formula	space group	method	remark	net moment [μB per atom]
PdIn2Se4	P4/mcc	r²SCAN+rVV10	-	0.00
Mg₉Sb₄As₂	C2/m, #12	HSE06+D3	-	0.00
BiSc3O6	Ia-3	r²SCAN+rVV10	-	0.00
Ru₂P₂Se	P2₁/c, #14	r²SCAN+rVV10	-	0.00
GaZn₂MgN₃	Cm, #8	r2SCAN	-	0.00
Li₂MnSiO₆	P2₁/m, #11	r2SCAN	-	0.00
AgTiNbO5	P21/c	r2SCAN	-	0.00
NbBiSrO₅	Pnma, #62	r2SCAN	-	0.00
ReYNSeF₂	P1̄, #2	r²SCAN+rVV10	-	0.00
ZnPd₂IrMn₂	P4/mmm, #123	r2SCAN	-	0.06
FeSeF₇	P3̄m1, #164	r²SCAN+U+rVV10	the magnetic order is undecided	0.19
W₂O₅	P2/m, #10	r²SCAN+U	-	0.00
GaFeB	P6̄m2, #187	r2SCAN	-	0.00
Sn₂NiCo₃	P3̄m1, #164	r2SCAN	-	0.83
Ca₂Si	P6̄2m, #189	r²SCAN+rVV10	-	0.00
Al2O3	Pna21	r2SCAN	-	0.00
MoSc₂O₅	C2/c, #15	r2SCAN	-	0.00
PtWCl6	R-3	r²SCAN+rVV10	-	0.00
Be₄P₂S	R3̄m, #166	r²SCAN+rVV10	-	0.00
VBaC	Cm, #8	r2SCAN	the magnetic order is undecided	0.03
CoIBr	Cc, #9	r²SCAN+U	-	0.00
Ir₅NiCo₄	R3m, #160	r2SCAN	the magnetic order is undecided	0.00
τ4-Al₃FeSi₂	Pbcn, #60	r2SCAN	-	0.00
Ru₄Nb₅B	C2/m, #12	r2SCAN	-	0.00